Simulation summary

Task: estimate the r2SCAN result for the recoil ejection of H from the surface of initially bare Si(100), with buckled dimers (p(2×2)), then modified (added HBr: 3.4 per nm²) (kick along the outward normal to the H atom, which has 1 H-Si bond to the surface and lies 0.62 Å below the highest atom, 1.18 nm² cell at 0 K) (remark: Bader's method divides the host's own bonds unreliably).
Answer: mean Bader charge of the Si bonded to it (before the kick) 0.69 e